{"formula": "AlGaO3", "sg": "Pna21, No. 33", "xc": "r²SCAN", "nearest neighbours (Al–O) [Å]": 1.75, "nearest neighbours (Ga–O) [Å]": 1.86}
{"formula": "ordered GeTe0.5Se0.5", "sg": "R3m, No. 160", "xc": "r2SCAN + spin-orbit coupling", "remark": "The undoped crystal's own electrons and holes change the coefficient by 10 μV/K or more up to 10¹⁸ per cm³ at 300 K, up to 10¹⁹ at 600 K and up to 10²⁰ at 900 K, and the second set's often at heavier doping and lower temperature too. Those values, of which some even have their sign reversed, hang on the gap, and on giving electrons and holes the same relaxation time. r2SCAN usually makes a gap too narrow. HSE06 gives these bands a gap of 0.30 eV", "undoped carriers of each sign (300 K) [per cm³]": 8.4e+17, "undoped carriers of each sign (600 K) [per cm³]": 1e+19, "undoped carriers of each sign (900 K) [per cm³]": 3e+19}
{"formula": "CoMn3O8", "sg": "P63mc", "case": "at 300 K", "xc": "r2SCAN+U", "cubic forces at classical thermal displacements percent of harmonic": 12, "four phonon percent of heat carrying phonons scattering": 2, "tunnelling percent of conductivity": 1}
{"formula": "SrFe2Se4O12", "sg": "P2/m, No. 10", "xc": "r2SCAN+U and HSE06", "highest polar longitudinal frequency [cm-1]": 886}